DFT results

Q: What does DFT (r2SCAN) give for the sodium calcium aluminum fluoride NaCaAlF₆ in P6̄c2, No. 188?
A: The energy of formation is -3.79 eV/atom.

Task: estimate the DFT (r2SCAN) result for jeppeite (potassium hexatitanate).
Answer: energy of formation -3.20 eV/atom

Q: What does DFT (r2SCAN) give for the Sc-Ni-Ga compound Sc₂Ni₂Ga in Immm, No. 71?
A: The energy of formation is -0.62 eV/atom.

Task: estimate the r2SCAN+U result for the magnesium manganese oxide Mg₃MnO₄ in I4/mmm, No. 139.
Answer: energy of formation -2.75 eV/atom

Q: What does DFT (PBE) give for the Dy-Mg compound DyMg₇ in R3̄m, No. 166?
A: The energy of formation is -0.02 eV/atom.

Q: What does r2SCAN+rVV10 give for the lithium scandium bromide LiScBr₄ in Pmc2₁, No. 26?
A: The energy of formation is -1.86 eV/atom.

Q: What does r2SCAN+rVV10 give for the thallium lutetium copper sulfide TlLu₂CuS₄ in R3m, No. 160?
A: The energy of formation is -1.62 eV/atom.

Task: estimate the r2SCAN+rVV10 result for the calcium cadmium antimonide Ca₂CdSb₂ in Cmc2₁, No. 36.
Answer: energy of formation -0.96 eV/atom

Task: estimate the hybrid DFT (HSE06) result for RbSnBr₂F in Cm, No. 8.
Answer: energy of formation -1.68 eV/atom

Task: estimate the r2SCAN+rVV10 result for the gadolinium lutetium copper selenide GdLuCu₂Se₄ in P2₁/m, No. 11.
Answer: energy of formation -1.37 eV/atom

Task: estimate the DFT (PBE) result for La2Mn2I in P63/mmc.
Answer: energy of formation -0.38 eV/atom

Q: What does DFT (r2SCAN) give for the magnesium iron gallium telluride MgFeGaTe₄ in Pm, No. 6?
A: The energy of formation is -0.39 eV/atom.